Simulation summary

[r²SCAN] SrAu2InAl (P4/nmm), (100) surface, ending in SrAu2InAl over SrAu2InAl: work function = 3.83 eV